formula, space group, method, crystallographic density Dx [g/cc], nearest-neighbor distance averaged over all atoms [Å], a-axis length [Å], c-axis length [Å], Ni-site bond length averaged over the 7 nearest neighbours [Å]
SrNi2Sb2, P-3m1, GGA-PBEsol, 6.541, 2.637, 4.259, 7.250, 2.806